Computed values

Within TM, Ta2W4C3N3 (space group P3m1) is found to have a V/N of 10.6 Å³ per atom.
HfTi<sub>2</sub>Ga<sub>4</sub> (space group Immm, orthorhombic) was studied in GGA-PBEsol, where its V/N equals 16.1 Å³ per atom.
Within GGA-PBEsol, TiCoGeSi (space group Pmn21) is found to have a V/N of 13.3 Å³ per atom.
Within PET-OMat-S+D3(BJ) (machine-learned potential), In3GaN4 (space group R-3m) is found to have a V/N of 11.9 Å³ per atom.
ordered TiIn<sub>0.5</sub>Al<sub>0.5</sub> (space group P4/mmm, tetragonal) (+1.6% biaxial strain in the (100) plane) was studied in r²SCAN, where its V/N equals 17.9 Å³ per atom.
AgAlSiTe4 (space group I-4) was studied in r²SCAN, where its V/N equals 31.1 Å³ per atom.
Within GGA-PBEsol, MgPb<sub>3</sub>TeS<sub>2</sub>Se (space group P1, triclinic) (at 1 GPa) is found to have a V/N of 25.8 Å³ per atom.
Within r²SCAN, TiZr<sub>3</sub>C<sub>3</sub> (space group R3m, rhombohedral) is found to have a V/N of 14.3 Å³ per atom.
Au12Zn3Cu (space group Im-3m) (+2.4% biaxial strain in the (001) plane) was studied in PET-OMAD-S (machine-learned potential), where its V/N equals 16.2 Å³ per atom.
Within N12, Ga6AlN3As4 (space group Imm2) is found to have a V/N of 17.0 Å³ per atom.
Within optB88-vdW, BaTiSe<sub>3</sub> (space group P3m1, trigonal) is found to have a V/N of 27.5 Å³ per atom.
TaTiNb<sub>5</sub>Pd (space group Immm, orthorhombic) (-2.4% uniaxial strain along [100]) was studied in BEEF-vdW, where its V/N equals 17.5 Å³ per atom.